Computed values

According to r²SCAN+rVV10, In4Se3S (space group P63mc, no. 186) has a theoretical density of 5.27 g cm⁻³, an E_hull (compound itself excluded from the hull) of 8 meV/atom and an atomization energy per atom of 3.38 eV/atom.
At the r²SCAN+rVV10 level, SrLa2O2 (space group I4/mmm, no. 139) shows a theoretical density of 4.08 g cm⁻³ and an atomization energy per atom of 5.67 eV/atom.
According to r²SCAN+rVV10, GeSb3Te6 (space group R-3m, no. 166) has a theoretical density of 6.37 g cm⁻³, an E_hull (compound itself excluded from the hull) of 24 meV/atom, an atomization energy per atom of 2.84 eV/atom and a DOS at E_F of 0.43 per eV per atom.
At the DFT-PBEsol level, Li13Zn11N12 (space group P1, no. 1) shows a theoretical density of 4.77 g cm⁻³, an E_hull (compound itself excluded from the hull) of 11 meV/atom and a DOS at E_F of 0.16 per eV per atom.
According to DFT-r2SCAN, Mn4OsPd27 (space group Pm-3m) has a theoretical density of 11.49 g cm⁻³, an E_hull (compound itself excluded from the hull) of 28 meV/atom, an atomization energy per atom of 4.29 eV/atom and a DOS at E_F of 1.18 per eV per atom.
Experimentally, GeO2 (phase not stated) has a cohesive energy of 5.01 eV per atom (heats of formation). Experimentally, GeO2 (α) has a density of 6.239 g/cm³. At the r²SCAN+rVV10 level, GeO2 (space group R-3m) (no spin) shows a theoretical density of 5.41 g cm⁻³ and an atomization energy per atom of 4.97 eV/atom.
At the DFT-r2SCAN level, ZnAlCrS4 (space group Imma) shows a theoretical density of 3.61 g cm⁻³, an E_hull (compound itself excluded from the hull) of -2 meV/atom and an atomization energy per atom of 4.05 eV/atom.
According to DFT-r2SCAN, ZnSnF6 (space group R-3) has a theoretical density of 4.66 g cm⁻³, an E_hull (compound itself excluded from the hull) of -78 meV/atom and an atomization energy per atom of 3.94 eV/atom.
According to DFT-r2SCAN, Sc2Hf3B2C4 (space group R-3m) has a theoretical density of 8.79 g cm⁻³, an E_hull (compound itself excluded from the hull) of 43 meV/atom, an atomization energy per atom of 7.27 eV/atom and a DOS at E_F of 0.23 per eV per atom.
According to r²SCAN+rVV10, C2N2Se (space group Cmce, no. 64) has a theoretical density of 2.16 g cm⁻³, an E_hull (compound itself excluded from the hull) of 731 meV/atom and an atomization energy per atom of 4.83 eV/atom.
At the DFT-r2SCAN level, KPdNb7O19 (space group Pc, no. 7) shows a theoretical density of 5.11 g cm⁻³, an E_hull (compound itself excluded from the hull) of 39 meV/atom and an atomization energy per atom of 6.39 eV/atom.
According to r²SCAN+rVV10, KHTe2O6F2 (space group P1, no. 1) has a theoretical density of 4.37 g cm⁻³, an E_hull (compound itself excluded from the hull) of 7 meV/atom and an atomization energy per atom of 3.76 eV/atom.